Simulation summary

Q: What does HSE06 (partly with r2SCAN force constants) + T-matrix and Boltzmann transport give for the Zn interstitial in zinc-blende AlP (space group F-43m) ([defect] = 1×10²⁰ cm⁻³, q = +2, ignoring scattering from mobile carriers) (remark: the same calculation in r2SCAN missed its lab check on dopants that give free carriers; the defect's scattering is probably a little low)?
A: The phonon heat conductivity at a temperature of 200 K is 61.3 W/m·K, the phonon heat conductivity at a temperature of 400 K is 34.9 W/m·K and the phonon heat conductivity at a temperature of 600 K is 25.5 W/m·K.

Task: estimate the PBEsol (partly with r2SCAN force constants) + T-matrix and Boltzmann transport result for W on Ga's site in β-Ga2O3 (space group C2/m) (octahedral Ga site, charge +2, 1 unpaired electron, no free-carrier scattering, 1e20 defects/cm³, averaged over directions) (remark: the same calculation in r2SCAN missed its lab check on dopants that give free carriers; the defect's scattering is probably a little low; leaves out scattering by the defect's spin or reorientation).
Answer: phonon heat conductivity at a temperature of 200 K 19.5 W/m·K, phonon heat conductivity at a temperature of 400 K 10.1 W/m·K and phonon heat conductivity at a temperature of 600 K 6.92 W/m·K